RPBE//rev-vdW-DF2 predicts that SiHCl₃* → SiCl₃* + H* on N-precovered, Si-terminated Mo₃Si(110) (11.8 N/nm²) (in-plane cell area 1.35 nm²) (remark: the surface itself rearranges; the layer rearranges into a lower form than its reference; the layer has a lower arrangement that the search missed; counts from the reactant's rearranged layer; may include a further rebuilding of the surface; the reactant is unbound in this method, so this means little) has an activation barrier from the adsorbed reactant of 0.57 eV. rev-vdW-DF2 gives the fragmentation of adsorbed SiH₂I₂ into adsorbed SiHI₂ and one hydrogen adatom on the Si-terminated (111) face of C54 TiSi₂ precovered with bromine at an areal density of 8.8 atoms/nm² (in-plane cell area 1.36 nm²) (remark: this method missed its lab check on clean surfaces' barriers; the surface itself rearranges; the layer rearranges into a lower form than its reference; the layer has a lower arrangement that the search missed; the barrier may be too high, as the path starts above the reactants' lowest state; counts from the reactant's rearranged layer; the top may be too high, as its layer is in a higher form than the reactant's; the search may have missed a lower arrangement of the layer; may include a further rebuilding of the surface; the layer is metastable) an activation barrier from the adsorbed reactant of 2.05 eV. RPBE//rev-vdW-DF2 predicts that SiBrI₂* dissociation to SiI₂* + Br* over Si-terminated HfSi(210) (lattice constants b < c < a) (remark: the saddle is mainly another motion than the bond's breaking; further bonds break past the saddle) has an activation barrier from the adsorbed reactant of 0.08 eV. rev-vdW-DF2 gives *HCOOH → *HCOO + *H on Mo(110) predosed with oxygen to 6.2 atoms nm⁻² (in-plane cell area 1.12 nm²) (remark: this method missed its lab check on clean surfaces' barriers; the barrier may be too high, as the path starts above the reactants' lowest state) an activation barrier from the adsorbed reactant of 0.63 eV.